When Ta$_{3}$NbNi$_{4}$ in I4mm is calculated with DFT-r2SCAN, the DOS within ~0.4 eV of E$_{F}$ is 0.536 states/eV per atom, the Hill-averaged shear modulus G$_{H}$ is 83.92 GPa, the E$_{VRH}$ is 223.6 GPa, the ΔE$_{mix}$ vs. P4/nmm TaNi and P4/nmm NbNi is 0.389 meV per atom, the Poisson's ratio (Voigt–Reuss–Hill average) is 0.332 and the polycrystalline P-wave velocity is 5.138 km/s.
When the point defect V$_{\mathrm{Ta}}$[0] in Ti$_{2}$TaSn in P4$_{2}$/mmc (32-atom cell) is calculated with r²SCAN+SOC, the DOS within ~0.4 eV of E$_{F}$ is 1.242 states/eV per atom.
When Sb substituting for Sn (site 4 of 6) in Sn6Ge5Si in P3m1 (1 in 24) is calculated with DFT-PBEsol, the DOS within ~0.4 eV of E$_{F}$ is 0.219 states/eV per atom.
When the point defect C$_{\mathrm{N}}$ (site 1 of 2) in Hf$_{2}$ZrN$_{2}$ in R3m (1 in 14) is calculated with DFT-HSE06, the DOS within ~0.4 eV of E$_{F}$ is 0.429 states/eV per atom.
When the point defect Ga$_{\mathrm{Al}}$ (10-fold site) in tau4-FeAl$_{3}$Si$_{2}$ in Pbcn (1 in 12) is calculated with DFT-r2SCAN, the DOS within ~0.4 eV of E$_{F}$ is 0.248 states/eV per atom.
When the point defect Ge$_{\mathrm{Ga}}$ in Sr$_{3}$Ir$_{4}$Ga$_{4}$ in I-42m (1 in 12) is calculated with DFT-HSE06, the DOS within ~0.4 eV of E$_{F}$ is 0.442 states/eV per atom.
When In substituting for Pb (site 1 of 2) in NaIrPb2O6 in R3 (1 in 6) is calculated with optB86b-vdW, the DOS within ~0.4 eV of E$_{F}$ is 0.440 states/eV per atom.
We ran optB88-vdW on the point defect Ta$_{\mathrm{W}}$ (next to 6 S) in W$_{3}$VS$_{7}$Te in P1 (1 in 6) and found that its DOS within ~0.4 eV of E$_{F}$ is 0.413 states/eV per atom.
When cubic titanium(IV) carbide is calculated with MS-PBEl, the DOS within ~0.4 eV of E$_{F}$ is 0.135 states/eV per atom.
When the point defect Zr$_{\mathrm{Nb}}$ (site 3 of 3) in Nb$_{5}$Ru$_{6}$Pt in C2/m (1 in 10) is calculated with r²SCAN+SOC, the DOS within ~0.4 eV of E$_{F}$ is 0.641 states/eV per atom.
We ran GFN1-xTB (tight binding) on As substituting for S (next to 3 Mo) in TiMo3S2Se6 in Cm (1 in 4) and found that its DOS within ~0.4 eV of E$_{F}$ is 0.602 states/eV per atom.
When Al substituting for Zn in CaZnF5 in C2/c (1 in 4) is calculated with AM05, the DOS within ~0.4 eV of E$_{F}$ is 0.847 states/eV per atom.